Computed values

| crystal | space group | theory | N(E) within ~0.2 eV of EF [states/eV per atom] |
|---|---|---|---|
| W2CoNiAl4 | P4mm | LAK | 0.453 |